compound & space group & experimental value & method & bulk modulus [GPa] \\
\hline
Ag2CuPS4 & I-4 & - & DFT (r2SCAN) & 67 \\
Li$_{5}$Fe$_{3}$O$_{8}$ & C2, monoclinic & - & r2SCAN+U & 112 \\
InAl$_{3}$N$_{4}$ & Cm, monoclinic & - & DFT (r2SCAN) & 189 \\
BaBiO3 & Pm-3m & BaBiO3 (C2/m): bulk modulus 157 GPa (high-pressure X-ray diffraction) & DFT (r2SCAN) & 122 \\
orthorhombic La$_{2}$CoO$_{4}$ & - & - & r2SCAN+U & 135 \\
YPtAuCd & F$\bar{4}$3m, cubic & - & r2SCAN+rVV10 & 118 \\
Nb$_{5}$Mn$_{3}$ & Im$\bar{3}$m, cubic & - & DFT (r2SCAN) & 195 \\
Li2CoN & P-3m1 & - & DFT (r2SCAN) & 76 \\
LiMnOsTcO$_{6}$ & C2, monoclinic & - & r2SCAN+U & 149 \\
Li2Mn2F7 & P-1 & - & r2SCAN+U & 37 \\
BiGeTe$_{3}$ & R$\bar{3}$, rhombohedral & - & r2SCAN+rVV10 & 24 \\
LiCa$_{2}$Mn$_{2}$P$_{3}$ & P6$_{3}$/mmc, hexagonal & - & DFT (r2SCAN) & 58 \\
TiW$_{2}$Mn$_{2}$ & R$\bar{3}$m, rhombohedral & - & DFT (r2SCAN) & 159 \\
YAuZn$_{4}$ & P$\bar{6}$m2, hexagonal & - & DFT (r2SCAN) & 102 \\
KCaGd3Y2O5Cl6 & P31m & - & DFT (r2SCAN) & 28 \\
PaReN3 & Pnma & - & DFT (r2SCAN) & 282 \\